Computed values

Cu2Zn3 (Fdd2) / r²SCAN / density of states within about 0.2 eV of the Fermi level 0.216 states/eV per atom
discandium trisulfide (Fddd), Sb substituting for S (Sb_S) (site 2 of 2), 1 of 24 replaced / PBEsol (remark: doubtful) / substitution energy 3.50 eV